Calculated properties

## Zr4Si2CN in P-3m1, -2.25% biaxial strain in the (0001) plane, other dimensions held
DFT-PBEsol results
min. optical phonon freq. at Γ (imag. as negative): 91.85 cm⁻¹

## Mg3GaN in Pm-3m
DFT-r2SCAN results
volume per atom: 15.5 Å³/atom

## Ru₅TaSi₄ in #123, at 8 GPa
DFT-r2SCAN results
theoretical bandgap: 0.00 eV

## Sc3CoNi2 in P4/mmm
HISS results
magnetization M: 0.24 μ_B/atom

## Al₂GaAs₃ in #31
DFT-PBEsol results
min. optical phonon freq. at Γ (imag. as negative): 59.01 cm⁻¹

## Zn₂Ca₃Eu in #99
DFT-r2SCAN results
min. optical phonon freq. at Γ (imag. as negative): 44.53 cm⁻¹

## Ga₃AlAsSb₃ in #25
DFT-PBEsol results
transverse wave speed c_T in a polycrystalline solid: 2.527 km s⁻¹
Debye temperature derived from elastic moduli: 278.4 K

## AgKTe in #129
BEEF-vdW results
remark: without LO-TO splitting
ω_max(Γ): 120 cm⁻¹